Computed values

stack of two identically oriented MoSi<sub>2</sub>N<sub>4</sub> monolayers in the AbBcBbA BcCaCcB arrangement, stacking order: bottom → top, anions: uppercase / rev-vdW-DF2 with spin-orbit coupling (remark: not checked against measurements) / ⟨φ⟩_top − ⟨φ⟩_bottom (layer averages of the electrostatic potential at the atoms) 132.3 mV
SiF<sub>3</sub>–CH<sub>3</sub> + H<sub>3</sub>O⁺(aq) (Si–C acid hydrolysis, low-k OSG cluster model), associative attack at 1 molar etchant, with 4 more water molecules included explicitly / PBE0-D3(BJ)/SMD//B3LYP-D4 (remark: this method missed its lab check; probably too high, as the hydronium must stay beside the bond) / ΔG‡ at 25 °C (maximum rise in G from the reactants or any prior minimum) 164.9 kJ mol⁻¹ / log10 of the reaction rate per bond in 1/s from the Eyring equation at 25 °C with 1 M etchant -16.1
cobalt disilicide, close-packed step with a triangular microfacet (type B) between (111) terraces, CaF2 type, unreconstructed, intact Si-Co-Si terrace layer, step height 1 layer, vicinal plane (221), terrace width 10.8 Å, 3rd lowest-energy edge (PBEsol, midpoint μ), min. CN = 4 at Co, ΔN_Si = −1 per period vs. bulk + terraces / r2SCAN+rVV10 on rescaled PBEsol geometries (remark: this method missed its lab check; run without spin, though a magnetic state lies lower) / step energy per repeat unit at the midpoint of the pure-element chemical potential limits 1564 meV / formation energy per unit length of step edge (chemical potentials centered between the pure-element bounds) 416.7 meV/Å / step formation energy per period in the Co-rich limit (μ_Co of pure Co) 1239 meV / step formation energy per period in the Si-rich limit (μ_Si of pure Si) 1888 meV
single Ru adatom on Co(0001) with 0.25 ML Sb substituted into the top layer / RPBE (remark: the added element's arrangement is assumed) / shortest adatom–Co bond length at the saddle point of the hop with the lowest activation energy 2.25 Å / perpendicular height at the transition state for the most favourable hop, referenced to the clean surface's highest atom 0.91 Å / QTAIM (Bader) charge at the saddle point of the lowest-barrier hop -0.16 e / adatom local spin magnetic moment, magnitude, by Hirshfeld analysis at the saddle of the minimum-barrier hop 1.48 Bohr magnetons
scission of SiH<sub>3</sub>CH<sub>2</sub>CHCH<sub>2</sub>* into SiH<sub>2</sub>CH<sub>2</sub>CHCH<sub>2</sub>* and H* on the (011) face of IrSi terminated by Si (axes b < a < c) / rev-vdW-DF2 (remark: it probably has a faster way to split) / transition-state Si–H bond length for the bond being broken 1.61 Å / magnitude of the TS imaginary frequency with the slab atoms held fixed 36 cm^-1 / transition-state net Bader charge of the adsorbate -0.60 e / zero-point energy correction to the forward activation energy -0.02 eV
non-crystalline InGaZnO<sub>4</sub> formed by cooling at 270 kelvin per picosecond, Zn atom (bonded to 3 O; to 4 O without the defect; 2.53 Å from the defect) at an O vacancy (charge 0; the missing O was bonded to 1 In, 1 Ga and 2 Zn; nearest metals Ga at 1.5 Å, In at 1.9 Å, Zn at 2.2 Å, Zn at 2.5 Å and In at 3.5 Å) / LAK on r2SCAN geometries (remark: such values missed their lab check; a learned potential made the glass) / nuclear quadrupole coupling constant C_Q of ⁶⁷Zn 51.0 MHz
neutral Ar atom interacting with a neutral Hg atom in vacuum, for the lowest-energy unrestricted determinant found / scalar-relativistic r2SCAN / N<sub>α</sub> − N<sub>β</sub> at R = 3.5 Å 0.00
β-Ga<sub>2</sub>O<sub>3</sub> (C2/m) with substitutional Sn_Ga at a concentration of 1.6×10²¹ cm⁻³ (4.17% of Ga sites), neutral dopants periodically arranged on C<sub>s</sub> sites with 6-fold oxygen coordination, undoped lattice constants from r2SCAN, SOC omitted / TASK on r2SCAN geometries (remark: the same calculation in HSE06 missed its lab check; the Fermi level is uncertain) / Fermi level with the valence band maximum set to zero 5.168 eV / blue shift of the absorption edge 1.125 eV
(001) silicon with HfO<sub>2</sub> over an interlayer of SiO<sub>2</sub>, O atom (bonded to 4 Hf at 2.10 to 2.23 Å; 4.9 Å into the amorphous HfO2 from the SiO2/HfO2 interface nearest the channel's upper face) in a stack / PBEsol ΔSCF on HSE06 geometries (remark: atoms' shifts narrowly missed their lab check; one small model of the interface; a final state kept from drawing electrons into an empty level; includes this model's interface dipole) / O 1s core-electron binding-energy shift ΔE<sub>b</sub> against the interior average of the amorphous SiO<sub>2</sub> on the top face of the channel -1.04 eV / ΔE<sub>init</sub>(O 1s) relative to the mean binding energy inside the a-SiO<sub>2</sub> on the channel's upper face 0.19 eV / total minus initial-state O 1s core-level shift, both relative to the mean line inside the amorphous SiO<sub>2</sub> on the channel's upper face -1.23 eV
NiSi (MnP prototype), (110) twin boundary, N interstitial, Γ = 1/0.68 atoms/nm² / PBEsol (remark: not checked against measurements; the fracture surfaces are metastable) / change in ideal work of separation per segregant atom, Rice-Wang thermodynamic model, segregant at its most favourable site on either fracture surface (negative if embrittling) -2.15 eV
the gas-phase dissociative electron attachment e⁻ + TaClBr3 → TaClBr2 + Br⁻ / CCSD(T)//ωB97X-D3(BJ) (remark: not checked against measurements; a ground state's spin is unsure) / thermodynamic threshold energy at 0 K 0.49 eV
SrPdIn [Pnma], r2SCAN structure, axes b < a < c / r2SCAN with spin–orbit coupling + Boltzmann transport with a constant mean free path (remark: the same calculation in r2SCAN missed its lab check; so anisotropic that a polycrystal's value can lie far from the mean) / ordinary R<sub>H</sub> at 295 K (H ∥ a, low-field limit, negative if electron-like) 3.20 ×10⁻¹⁰ m³/C / ordinary Hall effect (OHE) coefficient in a weak b-axis magnetic field at 295 K (negative for electrons) -4.43 ×10⁻¹⁰ m³/C / low-field ordinary R<sub>H</sub> (295 K, H ∥ c) 3.12 ×10⁻¹⁰ m³/C / ordinary Hall effect (OHE) coefficient averaged over orientations at 295 K (weak field, negative for electrons) 0.630 ×10⁻¹⁰ m³/C